DFT results

Within DFT-r2SCAN, AlCaPdSi₂ in No. 119 is found to have a reflectance at a wavelength of 450 nm of 47 %, a reflectance at a wavelength of 550 nm of 43 %, a reflectance at a wavelength of 633 nm of 45 % and a reflectance at a wavelength of 650 nm of 45 %. Within DFT-r2SCAN, Al₄Au₃La₂Zr in No. 115 is found to have a reflectance at a wavelength of 450 nm of 49 %, a reflectance at a wavelength of 550 nm of 51 %, a reflectance at a wavelength of 633 nm of 57 % and a reflectance at a wavelength of 650 nm of 57 %. Ge₃Mo₁₂Si in No. 47 was studied in DFT-r2SCAN, where its reflectance at a wavelength of 450 nm equals 60 %, its reflectance at a wavelength of 550 nm equals 58 %, its reflectance at a wavelength of 633 nm equals 58 % and its reflectance at a wavelength of 650 nm equals 58 %. In₃Ir₂Ti₂Zr in No. 38 was studied in DFT-r2SCAN, where its reflectance at a wavelength of 450 nm equals 53 %, its reflectance at a wavelength of 550 nm equals 54 %, its reflectance at a wavelength of 633 nm equals 59 % and its reflectance at a wavelength of 650 nm equals 60 %.